Crystal  Case  Theory  Remark  Result
polar orthorhombic (Pca21) Hf0.5Zr0.5O2 with Yb on 18.8% of the cation sites and compensating vacancies on 4.69% of the O sites  stress-free, one quasi-random Hf13Zr13Yb6O61 cell  r2SCAN+rVV10  the polar phase is strongly distorted  direction-averaged clamped-strain static permittivity 24.1; static dielectric constant along the long a axis at fixed strain 20.8; ε_b at fixed strain (static) 23.9; static k value along the polar c axis at fixed strain 27.5
monoclinic (P21/c) ZrO2 with Al on 6.25% of the cation sites and Ta on 6.25% of the cation sites  stress-free, one quasi-random Zr28Al2Ta2O64 cell  r2SCAN+rVV10  -  direction-averaged clamped-strain static permittivity 19.9; minimum principal value of the static relative permittivity tensor at fixed strain 16.5; middle principal static relative permittivity at fixed strain 20.8; highest principal component of the static clamped-strain permittivity 22.5
defective monoclinic ZrO2 (P21/c) containing non-charge-compensated O vacancies, 1.56% of O sites  clamped to the polar phase's (001) plane at 0% biaxial strain, in its own lowest orientation, Zr32O63 cell  DFT-PBEsol  not checked against measurements  direction-averaged clamped-strain static permittivity 20.7; static ε^S_33 in the film frame, long axis along the normal and twofold axis in the plane 16.9; average ion-clamped dielectric constant ε_∞ 5.57; minimum principal value of the static relative permittivity tensor at fixed strain 16.7; middle principal static relative permittivity at fixed strain 22.1; highest principal component of the static clamped-strain permittivity 23.4
tetragonal (P42/nmc) ZrO2 supercell with 12.5 Y atoms per 100 cation sites and 3.12 compensating vacancies per 100 O sites, with the dopants filling consecutive cation planes stacked along [001] of the polar phase  stress-free, Zr28Y4O62 cell  DFT-HSE06  the same calculation in r2SCAN+rVV10 missed its lab check; the tetragonal cell is distorted, and is tetragonal only on average; the cell is held, and may deform if free  direction-averaged clamped-strain static permittivity 32.7; minimum principal value of the static relative permittivity tensor at fixed strain 26.8; middle principal static relative permittivity at fixed strain 33.3; highest principal component of the static clamped-strain permittivity 37.9
polar orthorhombic (Pca21) HfO2 with Si on 6.25% of the cation sites  (001) film at -1% biaxial strain, one quasi-random Hf30Si2O64 cell  r2SCAN+rVV10  not checked against measurements  direction-averaged clamped-strain static permittivity 23.0; ε_zz^S (static, z along the film normal) 25.7; average ion-clamped dielectric constant ε_∞ 4.65; static dielectric constant along the long a axis at fixed strain 18.2; ε_b at fixed strain (static) 25.3; static k value along the polar c axis at fixed strain 25.7
polar o-HfO2 co-doped on the cation sublattice with La (6.25%) and Nb (6.25%)  stress-free, one quasi-random Hf28La2Nb2O64 cell  DFT-r2SCAN  -  direction-averaged clamped-strain static permittivity 24.3; static dielectric constant along the long a axis at fixed strain 21.1; ε_b at fixed strain (static) 26.9; static k value along the polar c axis at fixed strain 25.0
anatase-type TiO2 with Sn occupying 3 of the Ti sites in 8 formula units  one quasi-random cell, stress-free, space group P2, the ideal anatase cell's axes a ≤ b, single domain at 0 K and fixed strain  DFT-PBEsol  the same calculation in r2SCAN+rVV10 missed its lab check  average static dielectric constant 39.9; static dielectric constant along a 50.7; ε_b(0) 50.7; c-axis static dielectric constant 18.3
Y+Nb co-substituted HfO2 with the tetragonal P42/nmc structure (cation-site fractions: 12.5% Y, 12.5% Nb)  stress-free, one quasi-random Hf24Y4Nb4O64 cell  r2SCAN+rVV10  this method missed its lab check; the tetragonal cell is distorted, and is tetragonal only on average  direction-averaged clamped-strain static permittivity 37.0; minimum principal value of the static relative permittivity tensor at fixed strain 21.7; middle principal static relative permittivity at fixed strain 41.0; highest principal component of the static clamped-strain permittivity 48.4
P42/nmc-phase ZrO2 whose cation sites are 6.25% Lu and whose O sites are 1.56% vacant, the vacancies compensating the dopant  stress-free, one quasi-random Zr30Lu2O63 cell  DFT (LDA)  the same calculation in r2SCAN+rVV10 missed its lab check  direction-averaged clamped-strain static permittivity 36.0; minimum principal value of the static relative permittivity tensor at fixed strain 22.7; middle principal static relative permittivity at fixed strain 41.7; highest principal component of the static clamped-strain permittivity 43.5
P21/c monoclinic Hf0.5Zr0.5O2 with 6.25% Y and 3.12% Ge cation-site substitution and 1.56% compensating O-site vacancies  stress-free, one quasi-random Zr15Hf14Y2GeO63 cell  DFT (LDA)  -  direction-averaged clamped-strain static permittivity 18.1; minimum principal value of the static relative permittivity tensor at fixed strain 15.2; middle principal static relative permittivity at fixed strain 18.8; highest principal component of the static clamped-strain permittivity 20.4
Ce-alloyed polar Pca2₁ HfO2 with Ce on 6.25% of cation sites  (111) film at -3% biaxial strain, one quasi-random Hf30Ce2O64 cell  DFT-PBEsol  not checked against measurements  direction-averaged clamped-strain static permittivity 22.6; ε_zz^S (static, z along the film normal) 24.7; average ion-clamped dielectric constant ε_∞ 5.34; static dielectric constant along the long a axis at fixed strain 19.8; ε_b at fixed strain (static) 24.0; static k value along the polar c axis at fixed strain 24.0
rutile-phase TiO2 containing 2 Ga and 2 Sb in place of Ti atoms per 8 formula units  lowest arrangement found, stress-free, space group Cmmm, the ideal rutile cell's axes a ≤ b, single domain at 0 K and fixed strain  DFT (LDA)  the same calculation in r2SCAN+rVV10 missed its lab check; undoped rutile TiO2 comes out much too soft  average static dielectric constant 42.9; static dielectric constant along a 25.0; ε_b(0) 25.0; c-axis static dielectric constant 78.8
rutile phase of TiO2  (100) film at +0.5% biaxial strain, space group Pnnm, the ideal rutile cell's axes, single domain at 0 K and fixed strain  r2SCAN+rVV10 with PBEsol's Born charges and ε∞  this method missed its lab check; undoped rutile TiO2 comes out much too soft  average static dielectric constant 451; out-of-plane static dielectric constant 302; static dielectric constant along a 302; ε_b(0) 381; c-axis static dielectric constant 670
tetragonal (P42/nmc) ZrO2 doped with 12.5 at.% Te (cation basis)  stress-free, one quasi-random Zr28Te4O64 cell  DFT-r2SCAN  the same calculation in r2SCAN+rVV10 missed its lab check; the tetragonal cell is distorted, and is tetragonal only on average; the cell is held, and may deform if free  direction-averaged clamped-strain static permittivity 48.7; minimum principal value of the static relative permittivity tensor at fixed strain 21.3; middle principal static relative permittivity at fixed strain 56.4; highest principal component of the static clamped-strain permittivity 68.6
polar orthorhombic (Pca21) Hf0.5Zr0.5O2 with Sc on 6.25% of the cation sites and compensating vacancies on 1.56% of the O sites  (111) film at +2% biaxial strain, one quasi-random Hf15Zr15Sc2O63 cell  r2SCAN+rVV10  not checked against measurements  direction-averaged clamped-strain static permittivity 25.7; ε_zz^S (static, z along the film normal) 24.1; average ion-clamped dielectric constant ε_∞ 4.84; static dielectric constant along the long a axis at fixed strain 21.1; ε_b at fixed strain (static) 26.9; static k value along the polar c axis at fixed strain 29.1
polar orthorhombic (Pca21) ZrO2 with Ca on 3.12% of the cation sites and Mo on 3.12% of the cation sites  stress-free, one quasi-random Zr30CaMoO64 cell  DFT (LDA)  -  direction-averaged clamped-strain static permittivity 25.7; static dielectric constant along the long a axis at fixed strain 22.2; ε_b at fixed strain (static) 27.7; static k value along the polar c axis at fixed strain 27.1
ZrO2:Ti (12.5 cat%) in the monoclinic P21/c phase  clamped to the polar phase's (001) plane at 0% biaxial strain, in its own lowest orientation, one quasi-random Zr28Ti4O64 cell  r2SCAN+rVV10  not checked against measurements  direction-averaged clamped-strain static permittivity 22.8; static ε^S_33 in the film frame, long axis along the normal and twofold axis in the plane 17.9; average ion-clamped dielectric constant ε_∞ 5.15; minimum principal value of the static relative permittivity tensor at fixed strain 17.3; middle principal static relative permittivity at fixed strain 24.9; highest principal component of the static clamped-strain permittivity 26.1
perovskite GdScO3  (001) film at +3% biaxial strain, space group Cc, pseudocubic axes a ≤ b, single domain at 0 K and fixed strain  r2SCAN+rVV10 with PBEsol's Born charges and ε∞  not checked against measurements  average static dielectric constant 19.7; out-of-plane static dielectric constant 18.2; static dielectric constant along a 20.5; ε_b(0) 20.5; c-axis static dielectric constant 18.2
monoclinic Hf0.25Zr0.75O2 (P21/c)  stress-free, one quasi-random Zr24Hf8O64 cell  DFT-PBEsol  -  direction-averaged clamped-strain static permittivity 20.0; minimum principal value of the static relative permittivity tensor at fixed strain 16.4; middle principal static relative permittivity at fixed strain 20.8; highest principal component of the static clamped-strain permittivity 22.9
monoclinic (P21/c) Hf0.5Zr0.5O2 with Y on 6.25% of the cation sites and Ta on 6.25% of the cation sites  stress-free, one quasi-random Hf14Zr14Y2Ta2O64 cell  DFT-HSE06  -  direction-averaged clamped-strain static permittivity 18.6; minimum principal value of the static relative permittivity tensor at fixed strain 15.6; middle principal static relative permittivity at fixed strain 19.3; highest principal component of the static clamped-strain permittivity 21.0
HfO2 with the monoclinic P21/c structure, Mg acceptors on 3.12% of the cation sublattice, O-site vacancies (1.56%) providing charge compensation  clamped to the polar phase's (001) plane at +3% biaxial strain, in its own lowest orientation, one quasi-random Hf31MgO63 cell  DFT (LDA)  not checked against measurements  direction-averaged clamped-strain static permittivity 17.5; static permittivity normal to the film at fixed strain, with its long axis in the film's plane and its twofold axis in the film's plane 19.3; average ion-clamped dielectric constant ε_∞ 4.88; minimum principal value of the static relative permittivity tensor at fixed strain 14.9; middle principal static relative permittivity at fixed strain 18.2; highest principal component of the static clamped-strain permittivity 19.4
ZrO2:Ce (6.25 cat%) in the monoclinic P21/c phase  clamped to the polar phase's (001) plane at +1% biaxial strain, in its own lowest orientation, one quasi-random Zr30Ce2O64 cell  DFT-r2SCAN  not checked against measurements  direction-averaged clamped-strain static permittivity 21.9; static ε^S_33 in the film frame, long axis along the normal and twofold axis in the plane 18.2; average ion-clamped dielectric constant ε_∞ 5.00; minimum principal value of the static relative permittivity tensor at fixed strain 17.9; middle principal static relative permittivity at fixed strain 23.7; highest principal component of the static clamped-strain permittivity 24.1
tetragonal (P42/nmc) ZrO2 with Y on 12.5% of the cation sites and compensating vacancies on 3.12% of the O sites  stress-free, one quasi-random Zr28Y4O62 cell  r2SCAN+rVV10  this method missed its lab check  direction-averaged clamped-strain static permittivity 34.8; minimum principal value of the static relative permittivity tensor at fixed strain 27.3; middle principal static relative permittivity at fixed strain 36.0; highest principal component of the static clamped-strain permittivity 41.3
rutile-phase TiO2 containing 2 Mg and 4 Ta in place of Ti atoms per 12 formula units  lowest arrangement found, stress-free, space group Cmmm, the ideal rutile cell's axes a ≤ b, single domain at 0 K and fixed strain  DFT-PBEsol  the same calculation in r2SCAN+rVV10 missed its lab check; undoped rutile TiO2 comes out much too soft  average static dielectric constant 191; static dielectric constant along a 211; ε_b(0) 211; c-axis static dielectric constant 150